Computed values

bilayer of MoSiGeN4 (N-Si-N-Mo-N-Ge-N from the bottom) on MoSiGeN4 (N-Ge-N-Mo-N-Si-N from the bottom) in AbBcBbA AcCbCcA stacking, sites lettered from the bottom, anions in capitals by optB86b-vdW (remark: not checked against measurements) => energy relative to the AbBcBbA BaAcAaB stacking 86.44 meV per unit cell, interlayer separation measured between the facing planes of atoms 3.471 Å
antiparallel bilayer of MoGe2N4 midway between AbBcBbA BaAcAaB and AbBcBbA CbBaBbC stacking, sites lettered from the bottom, anions in capitals by LDA (remark: not checked against measurements) => energy relative to the AbBcBbA BaAcAaB stacking 39.00 meV per unit cell, interlayer separation measured between the facing planes of atoms 2.973 Å